- V_O near the SiO2/Si0.75Ge0.25(001) interface, Si0.75Ge0.25 strained to Si, 0.3 Å into the Si0.75Ge0.25 from interface 1, at a site bonded to 2 Si, Fermi level at the VBM of Si0.75Ge0.25, against O2 molecules: HISS (remark: one site in one model; not checked against measurements) ΔEf, charge state 0 5.40 eV
- O at an interstitial site in amorphous In-Ga-Zn oxide (In:Ga:Zn = 1:3:6 at. ratio), at a site where it rests at charge 0 as a peroxide ion, with O bonded to Ga at 1.94 Å, Ga at 1.97 Å, Zn at 2.35 Å, and O bonded to Zn at 2.06 Å, Zn at 2.32 Å, Zn at 2.49 Å, Fermi level at the conduction band minimum, against ½O2: HSE06 (relaxed in HSE06) (remark: a learned potential made the glass; not checked against measurements, and a related check on crystals missed; one site in one model) ΔEf (charge 0) 1.18 eV, ΔEf (charge -2) -1.73 eV
- Mo(110) with adsorbed CCCHCHCCC: r²SCAN+rVV10//rev-vdW-DF2 (remark: the same calculation in rev-vdW-DF2 missed its lab check) E_f (vs. CH4(g), H2(g)) 6.85 eV
- Ru(0001) with adsorbed CCC: r²SCAN+rVV10//rev-vdW-DF2 (remark: the same calculation in rev-vdW-DF2 missed its lab check) E_f (vs. CH4(g), H2(g)) 4.67 eV
- interstitial O2 molecule in amorphous In-Ga-Zn oxide (In:Ga:Zn = 4:1:1), for EF at the CB minimum and a reservoir of O2 gas, at the edge of a void where it settles at charge 0 as triplet O2, one O having zero metal coordination and its partner attached to In at 2.48 Å: DD-PBE0 (remark: a learned potential made the glass; not checked against measurements, and a related check on crystals missed; without dispersion; one site in one model; includes a lasting rearrangement of the glass) ΔEf (charge -1) 0.60 eV, ΔEf (charge -2) 0.03 eV
- peroxo defect of charge +2 arising from hole self-trapping in noncrystalline In-Ga oxide (In:Ga molar ratio 3:1), on atoms within a few Å of an O site at the VBM, initial O–In bond lengths 2.03, 2.05 and 2.21 Å, EF at the CBM, relative to the pristine film: HISS (remark: a learned potential made the glass; not checked against measurements, and a related check on crystals missed; one site in one model) ΔEf (charge +2) 3.31 eV
- W(110) with adsorbed CHCC: rev-vdW-DF2 (remark: this method missed its lab check) E_f (vs. CH4(g), H2(g)) 2.41 eV
- SiC(ads) on Si-terminated MoSi2(112), tetragonal phase: r²SCAN+rVV10//rev-vdW-DF2 (remark: the same calculation in rev-vdW-DF2 missed its lab check; the surface itself rearranges) formation energy relative to CH4(g), SiH4(g) and H2(g) 1.61 eV